Simulation summary

## LuTeH [P-6m2], (11-20) surface, 3.9 Å film
HSE06 results
surface energy: 0.47 J/m^2

## PuRh3(111) surface [Pm-3m, No. 221], 9.1 Å film
MACE-MPA-0 (machine-learned potential) results
surface energy: 1.54 J/m^2

## Ca2NiZn7 [C222, No. 21]
r²SCAN results
remark: doubtful
density of states within about 0.4 eV of the Fermi energy: 0.427 states/eV per atom

## ordered Sc0.6Ga0.4N, film, in (001) orientation,, about 8 Å thick ({110} on the underlying cubic axes), with Sb for the outermost N
HISS+SOC results
remark: doubtful: this k-mesh is coarse for a metal
E_vac − EF: 4.82 eV

## Cu3AsS4 [P-43m, No. 215]
AM05 results
density of states within about 0.4 eV of the Fermi energy: 0.396 states/eV per atom

## Cs4AuCuAs2 [C2/m], neutral Cu-on-Au antisite, 32-atom cell, from the pure elements
WC results
remark: doubtful: it includes the strain energy of another functional's geometry
E_form: 0.82 eV

## Na2TlAs(010) surface [P2_1/m, No. 11], 6.8 Å film
HISS+SOC results
conduction band minimum below the vacuum level: 2.89 eV

## FeNb2Te6 [C2/m, No. 12]
PBEsol+DMFT results
theoretical energy gap: 0.00 eV

## RuPt5 [P4/mmm, No. 123]
SevenNet-l3i5 (machine-learned potential) results
modulus of rigidity (Hill average): 56.93 GPa
Young's modulus (Voigt–Reuss–Hill average): 158.4 GPa
C11: 363.6 GPa
C12: 174.4 GPa
C13: 207.8 GPa
C33: 289.1 GPa

## SrMg2Rh2 [P4/mbm], (100) surface, 11.6 Å film
LDA results
density of states within about 0.2 eV of the Fermi energy: 0.655 states/eV per atom

## ordered W0.5Mo0.5SSe [P3m1, No. 156], As substitutional on Se (next to 3 Mo), 1 in 8
OFR2 results
remark: doubtful: it includes the strain energy of another functional's geometry
substitution energy: 1.50 eV

## PdTe, (11-20) film, about 10 Å thick, with Fe for the outermost Pd
GGA-PBEsol results
remark: doubtful
spin polarisation of the electronic states near the Fermi level: -25.31 %

## ordered Mn3Si1.5Ge0.5 [R3m, No. 160]
PET-OMat-S (machine-learned potential) results
bulk modulus B0: 147 GPa

## ordered Sn0.5GeSi1.5N4 [R3m, No. 160]
SCAN results
theoretical largest gap near EF: 2.922 eV
theoretical occupied-unoccupied gap: 2.922 eV

## TiSnS3Se [P3m1, No. 156], neutral S vacancy (site 2 of 6), 36-atom cell
r2SCAN+D3(BJ) results
theoretical occupied-unoccupied gap: 0.111 eV

## CuAgAu2In2Al2Te8 [C2, No. 5]
r²SCAN results
mean atomic volume: 31.0 Å³/atom

## Ti2RuNi2Al5 [P4/mmm, No. 123], Ga substitutional on Al (13-fold site), 1 in 20
r²SCAN results
a-axis lattice constant: 2.904 Å
unit-cell edge length c: 16.44 Å
avg. dopant–NN distance (13 neighbors): 2.735 Å
change in average atomic volume: -0.082 %

## Y2Pd3ZnSi4 [P-4m2, No. 115], Au substitutional on Pd (4-fold site), 1 in 12
GGA-PBEsol results
density of states within about 0.4 eV of the Fermi energy: 0.322 states/eV per atom

## YPSe4 [P-1, No. 2], two-dimensional (2D) nanosheet, 2 layers
r2SCAN+D3(BJ) results
electron band mass: 0.79 mₑ

## Re3P4 [P-1], neutral Re vacancy (6-fold site), 35-atom cell, Re-rich
r²SCAN results
E_form: 1.91 eV

## BeSiSb2 [I-42d], (110) surface, 8.2 Å film
GGA-PBEsol results
theoretical energy gap: 0.00 eV

## Ga3Al4N7 [C2/m, No. 12], Hg substitutional on Al (site 2 of 2), 1 in 16
HSE06 results
remark: doubtful: it includes the strain energy of another functional's geometry
substitution energy: 8.98 eV

## TaPt2 [Cmcm, No. 63]
MS-PBEl results
density of states within about 0.2 eV of the Fermi energy: 0.370 states/eV per atom

## Pt2Ni(001) surface [I4_1/amd, No. 141], 5.7 Å film
r2SCAN+rVV10 results
E_vac − EF: 5.42 eV